DFT results

With PBE+D3, we obtain for Caᵢ× in rock-salt CaTe [Fm3̄m, #225] (32-atom cell) a net spin moment of the cell of 0.000 μB and a largest spin moment on one atom of 0.000 μB.

With LDA, we obtain for rhombohedral MnFeCo₆Si₈ [R3, #146] (remark: doubtful: it includes the strain energy of another functional's geometry) a formation energy of -0.7 eV/atom.